r2SCAN+rVV10 with HSE06 band edges predicts that the orthorhombic RuB₂(110)/trigonal SrZn₂As₂(10-11) interface (remark: this method failed a lab check: a barrier's change between two metals on one substrate) has an electron barrier height of 0.662 eV and a hole barrier height of 0.425 eV. r2SCAN+rVV10 with HSE06 band edges predicts that the monoclinic NbAs₂(001)/rhombohedral SrCN₂(01-12) interface, coincidence cell 4 (remark: this method failed a lab check: a barrier's change between two metals on one substrate) has an electron barrier height of 1.31 eV and a hole barrier height of 3.10 eV. r2SCAN+rVV10 with HSE06 band edges gives the orthorhombic YSi(111)/orthorhombic BaGeO₃(001) interface (remark: this method failed a lab check: a barrier's change between two metals on one substrate) an electron barrier height of 0.550 eV and a hole barrier height of 4.95 eV. r2SCAN with hybrid band edges gives amorphous Si2Y2O7 on 4H-SiC (remark: a learned potential made the glass; this method failed a lab check: barrier for electrons) a barrier height for electrons going from 4H-SiC to Si₂Y₂O₇ of 1.43 eV. r2SCAN+rVV10 with HSE06 band edges gives Fm-3m Cu(111) on Pnma ThS2(001) (remark: this method failed a lab check: a barrier's change between two metals on one substrate) an electron barrier height of 0.140 eV and a hole barrier height of 1.51 eV. r2SCAN+rVV10 with HSE06 band edges predicts that the tetragonal ZrSiSe(001)/tetragonal Cu₂HgSiTe₄(110) interface (remark: this method failed a lab check: a barrier's change between two metals on one substrate) has an electron barrier height of 0.432 eV and a hole barrier height of 0.261 eV. r2SCAN+rVV10 with HSE06 band edges gives P42/mnm MoO2(001) on Fm-3m GeTe(100), fit 2 (remark: this method failed a lab check: a barrier's change between two metals on one substrate) an electron barrier height of 0.223 eV and a hole barrier height of 0.0587 eV. r2SCAN with HSE06 band edges gives Ta on InAlP2(001) (remark: this method failed a lab check: a barrier's change between two contacts on one III–V crystal; this method failed a lab check: a barrier's change between two nitrides or other such compounds on Si or Ge) an electron barrier height of 1.03 eV and a hole barrier height of 1.20 eV. r2SCAN+rVV10 with HSE06 band edges predicts that monolayer α-In₂Se₃ (tetrahedral In down) contacted by Nb(110) (remark: the sheet didn't stay whole; this method failed a lab check: a barrier's change between two contacts, against spectra) has an electron barrier height of 0.267 eV and a hole barrier height of 1.27 eV. r2SCAN+rVV10 with HSE06 band edges gives Fm-3m Cu(111) on R-3m Ba3V2O8(0001) (remark: this method failed a lab check: a barrier's change between two metals on one substrate) an electron barrier height of 3.41 eV and a hole barrier height of 1.93 eV. r2SCAN+rVV10 with HSE06 band edges predicts that the cubic YPt₃(110)/perovskite CaSnO₃(001) interface, coincidence cell 2 (remark: this method failed a lab check: a barrier's change between two metals on one substrate) has an electron barrier height of 0.852 eV and a hole barrier height of 3.36 eV. r2SCAN with HSE06 band edges predicts that Pt2Ge on InAlP2(110) (remark: this method failed a lab check: a barrier's change between two contacts on one III–V crystal; this method failed a lab check: a barrier's change between two nitrides or other such compounds on Si or Ge) has an electron barrier height of 1.14 eV and a hole barrier height of 1.09 eV. r2SCAN+rVV10 with HSE06 band edges gives the 1T-PdTe₂(0001)/cubic SrTe(100) interface (remark: this method failed a lab check: a barrier's change between two metals on one substrate) an electron barrier height of 1.71 eV and a hole barrier height of 0.484 eV. r2SCAN+rVV10 with HSE06 band edges gives Im-3m Nb(110) on P4mm BaTiO3(110) (remark: this method failed a lab check: a barrier's change between two metals on one substrate) an electron barrier height of 0.0304 eV and a hole barrier height of 3.25 eV. r2SCAN+rVV10 with HSE06 band edges predicts that Pmmn Cu3Sn(001) on R-3c TeO3(11-20) (remark: this method failed a lab check: a barrier's change between two metals on one substrate) has an electron barrier height of -0.194 eV and a hole barrier height of 3.34 eV. r2SCAN+rVV10 with HSE06 band edges gives the D022 NbGa₃(001)/Ruddlesden-Popper Ca₃Ti₂O₇(100) interface (remark: this method failed a lab check: a barrier's change between two metals on one substrate) an electron barrier height of 0.453 eV and a hole barrier height of 3.58 eV.